zincblende SiC, La-for-C substitution by r2SCAN with HSE06 band edges (remark: not converged with the cell's size; less sure for a partly filled d or f shell; an unsure finite-size correction; a charge may not be stable; this method missed its lab check) -> trap level Et − Ev (+2/+1) 1.86 eV, trap depth Ec − Et (+2/+1) 0.37 eV
HfO2 in Pca21, Si on O's site, on the 4a site with 3 Hf + 1 O neighbours at a mean 2.21 Å by HSE06 (remark: the host's gap may be too narrow) -> trap level Et − Ev (+2/0) 4.02 eV, trap depth Ec − Et (+2/0) 2.06 eV, trap level Et − Ev (0/-2) 4.69 eV, trap depth Ec − Et (0/-2) 1.38 eV
diamond cubic Si in Fd-3m, interstitial Y, net spin 2 μB at charge +1 and 3 μB at charge 0 by DD-r2SCAN (remark: the spin is unsure) -> trap level Et − Ev (+1/0) 0.89 eV, trap depth Ec − Et (+1/0) 0.26 eV
ZrO2 in Pca21, orthorhombic, Ga-for-Zr substitution by DD-RSH-CAM (remark: this method missed its lab check) -> trap level Et − Ev (+1/-1) 1.96 eV, trap depth Ec − Et (+1/-1) 4.51 eV
3R-MoS2 in R3m, rhombohedral, Ti-for-Mo substitution by r2SCAN+rVV10 with HSE06 band edges (remark: less sure for a partly filled d or f shell; this method missed its lab check) -> trap level Et − Ev (-1/-2) 0.76 eV, trap depth Ec − Et (-1/-2) 0.67 eV